First-principles data

When SrPbSn2O6 (P4/mmm) is calculated with DFT-PBEsol (remark: doubtful), the harmonic average of the effective mass of holes over crystal directions is 1.311 m_e. When ordered ZnSe0.75Te0.25 (P3m1) is calculated with DFT-PBEsol, the harmonic average of the effective mass of holes over crystal directions is 0.243 m_e, the isotropic shear modulus μ (Hill approximation) is 26.58 GPa, the Young's modulus E in the Hill approximation is 69.49 GPa, the elastic modulus C11 is 97.46 GPa and the elastic modulus C12 is 44.79 GPa. When defect chalcopyrite ZnGa2Se4 is calculated with DFT-PBE, the harmonic average of the effective mass of holes over crystal directions is 0.317 m_e. We ran DFT-PBE on HfSnS4 (Imma) (remark: doubtful) and found that its harmonic average of the effective mass of holes over crystal directions is 0.451 m_e. When B2NP (P-6m2) (under an applied pressure of 2 GPa) is calculated with PBE+D3(BJ), the harmonic average of the effective mass of holes over crystal directions is 0.095 m_e. We ran DFT-PBEsol on ordered In0.75Al0.25N (Pm) (+1.5% biaxial strain parallel to (100), zero out-of-plane strain) and found that its harmonic average of the effective mass of holes over crystal directions is 0.139 m_e, its E(ε) − E(0) is 6.225 meV/atom and its mean biaxial stress (tension positive) is 4.975 GPa. We ran DFT (r2SCAN) on cubic perovskite CsCaBr3 (Pm-3m) (remark: doubtful) and found that its harmonic average of the effective mass of holes over crystal directions is 1.390 m_e. When hawleyite (CdS) (under an applied pressure of 2 GPa) is calculated with DFT-PBEsol, the harmonic average of the effective mass of holes over crystal directions is 0.270 m_e. In experiments on CdS (P63mc) at ambient pressure, the hole mass is 0.8 m_e (density-of-states). When willemite-II Si3N4 (I-43d) (-2.4% biaxial strain in the (111) plane) is calculated with DFT-PBEsol (remark: doubtful), the harmonic average of the effective mass of holes over crystal directions is 1.259 m_e and the E(ε) − E(0) is 21.97 meV/atom. We ran GLLB-SC on T2-MgAl2C2 (P-3m1) (+2.4% biaxial strain in the (0001) plane, other dimensions held) and found that its harmonic average of the effective mass of holes over crystal directions is 0.710 m_e. When defect chalcopyrite CdAl2S4 (+2.4% biaxial strain parallel to (110), zero out-of-plane strain) is calculated with DFT (r2SCAN) (remark: doubtful), the harmonic average of the effective mass of holes over crystal directions is 1.660 m_e. We ran rSCAN on ferroelectric orthorhombic HfO2 and found that its harmonic average of the effective mass of holes over crystal directions is 1.964 m_e. When ordered Ge0.5Sn0.5BrI (R3m) (-1.2% axial strain in the [1-100] direction) is calculated with DFT-PBE, the harmonic average of the effective mass of holes over crystal directions is 1.888 m_e. When ZrGeO4 (I-4m2) is calculated with SCAN, the harmonic average of the effective mass of holes over crystal directions is 4.787 m_e. We ran PBEsol+D3(BJ) on ordered Sn0.25Si0.75O2 (P2/m) (+1.5% axial strain in the [001] direction) and found that its harmonic average of the effective mass of holes over crystal directions is 1.391 m_e. We ran DFT (LDA) on SnGe2O6 (C2) (remark: doubtful: it relaxed to a cell whose proportions differ from the given one's by over 8%) and found that its harmonic average of the effective mass of holes over crystal directions is 2.463 m_e.